DFT results

AlGa5P5As (P3m1); r2SCAN meta-GGA; me* 0.31 m0
Zn2Si2As3Sb (C2); HSEsol; me* 0.15 m0
SnO2 (I4/m), at the lattice parameters of PbO2; r2SCAN meta-GGA; me* 0.27 m0 [lab value: unstrained SnO2 (P42/mnm): electron mass 0.3 m_e (density-of-states)]
BiBr3 (P2_1/c), -0.5% [010] uniaxial strain; rev-vdW-DF2; me* 0.59 m0
YLaLi2S4 (I-4m2); r²SCAN-L (remark: doubtful); me* 0.80 m0
Mo3WSe8 (P-6m2), (0001) in-plane biaxial strain of -1%; r2SCAN meta-GGA; me* 0.52 m0
Cd2Ag4SiGeS8 (Pm), (001) in-plane biaxial strain of -1%; r2SCAN meta-GGA; me* 0.20 m0
Cd3HgSeTe3 (Cm); HLE17; me* 0.08 m0
SnCl2F (I4/mmm), under an applied pressure of 6 GPa; GGA-PBEsol (remark: doubtful: the gap is so narrow that the bands may be inverted); me* 0.21 m0
okayamalite (Ca2B2SiO7), -2% [100] uniaxial strain; r2SCAN meta-GGA; me* 0.59 m0
CrLiRb2H6 (P-3m1); MS2; me* 1.23 m0
Mo2ZrO8 (P-3m1), under uniaxial strain of +2% in the [1-100] direction, other dimensions fixed; AK13; me* 0.97 m0
TiSb2O6F2 (P-3m1); r²SCAN+D3(BJ) (remark: doubtful); me* 0.46 m0
monoclinic TaBiBa2O6, (010) in-plane biaxial strain of +1.5%; GGA-PBEsol; me* 0.48 m0
6H-SiC (P63mc); GGA-PBEsol; me* 0.49 m0 [lab value: electron mass 0.61 m_e (6H)]
Ga5P3As2 (C2), (010) in-plane biaxial strain of -3%; r2SCAN meta-GGA (remark: doubtful); me* 0.30 m0